Computed values

r2SCAN predicts that W2CrAlN2 [P4mm] has a DOS within ~0.2 eV of E_F of 0.553 states/eV per atom.

PBE gives PdPb2 [I4/mcm] a DOS within ~0.2 eV of E_F of 0.516 states/eV per atom.

PBE+SOC predicts that MoSi2-type AlAu2 [I4/mmm] has a DOS within ~0.2 eV of E_F of 0.235 states/eV per atom and an average Fermi velocity of 11.45 10⁵ m/s.

LDA gives YbGeP2 [P3m1] (at 4 GPa) a DOS within ~0.2 eV of E_F of 0.777 states/eV per atom and an average Fermi velocity of 2.843 10⁵ m/s.

r2SCAN gives AgIn [P3m1] (remark: doubtful) a DOS within ~0.2 eV of E_F of 0.322 states/eV per atom and an average Fermi velocity of 10.70 10⁵ m/s.

SCAN predicts that CoNiSi4 [R-3m] has a DOS within ~0.2 eV of E_F of 0.168 states/eV per atom.

AM05 predicts that tungsten tetraboride [Immm] (with the lattice vectors of CrB4) has a DOS within ~0.2 eV of E_F of 0.062 states/eV per atom.

PBEsol gives W2IrPt [Pmm2] ((100) in-plane biaxial strain of -0.75%) a DOS within ~0.2 eV of E_F of 0.475 states/eV per atom, an average Fermi velocity of 5.283 10⁵ m/s, a strain energy per atom of 3.833 meV per atom and a mean in-plane stress σ_∥ (positive = tensile) of -5.497 GPa.